Calculated properties

With DFT-PBEsol, we obtain for BaSr3Mg2Sb3As (Cm) (remark: doubtful) an ε(0) of 17.
Calculations on monoclinic Ba2Sc2O5 (C2/m, No. 12) with DFT-PBEsol yield an ε(0) of 16.